DFT results

Q: What does vdW-DF2 give for a (11-20)-oriented surface of Co₃PdNi₂ [#187] (7.6-Å-thick slab) (remark: doubtful: it includes the strain energy of another functional's geometry)?
A: The specific surface energy is 1.4 J/m².

Task: estimate the HSE06 result for the (100) surface of BaIn2Te4 [I422] (4.2 Å film).
Answer: ionization energy 5.9 eV

Task: estimate the HSE06 result for MgTiTa₂O₈ [#5].
Answer: calculated width of the largest electronic gap close to EF 4.580 eV and calculated HOMO-LUMO gap 4.580 eV

Q: What does HSE06 give for In2Ge2O7 [Fd-3m]?
A: The lattice constant a is 9.718 angstrom.